Crystal; Space group; Case; Method; Remark; Result; lab value
Y2InGaO6; P-6m2; -; MACE-MPA-0+D3(BJ) (machine-learned potential); -; volume per atom 13.5 Å³/atom; -
ScNbPTe2; R3m; -; PBE+D3(BJ); -; volume per atom 22.3 Å³/atom; -
Li2NiMn3O8; R-3m; +1% biaxial strain in the (0001) plane; LDA+U; "not the ground state; doubtful: it includes the strain energy of another functional's geometry"; strain energy E_s 6.862 meV/atom; -
AlBN2; P-3m1; at 2 GPa; PBE+D3(BJ); -; change in cell volume -6.368 %; -
TaCdSe2; P-6m2; -; DFT-PBE; -; volume per atom 24.1 Å³/atom; -
Ru4HfTaSi4; P4/mmm; -; PET-OMat-S (machine-learned potential); -; "C44 51.07 GPa; Poisson's ratio (Hill) 0.357; longitudinal wave speed c_L in a polycrystal 5.538 km s⁻¹; S-wave velocity of the polycrystalline material 2.611 km s⁻¹; Debye characteristic temperature from elastic data 352.6 K"; -
W2MoO9; P-3m1; +0.8% uniaxial strain along [0001]; DFT-PBEsol; -; volume per atom 13.8 Å³/atom; -
InGaSb2; P3m1; -; PBE0; doubtful: the run may have ended in a false, metastable or unconverged electronic or spin state; calculated minimum direct band gap 0.624 eV; Ga0.5In0.5Sb (alloy, F-43m): band gap 0.43 eV
Mn3PtRu2Sb3; P3m1; -; DFT (LDA); -; "electronic density of states near the Fermi level (within about 0.2 eV) 0.666 states/eV per atom; DOS spin polarization near E_F 15.65 %; maximum spin magnetic moment on a single atom 3.575 μB"; -
Zr7N4O8; P-1; -; DFT-PBEsol; -; calculated E_g 2.59 eV; -
Ge3SiO8; Immm; -3.6% uniaxial strain along [100]; DFT-PBE; -; "longest Si bond length in the first coordination shell 1.918 angstrom; mean strain normal to the load axis 1.388 %"; -
Hf3VO8; Pmm2; -; WC; -; magnetic moment 0.08 μB per atom; -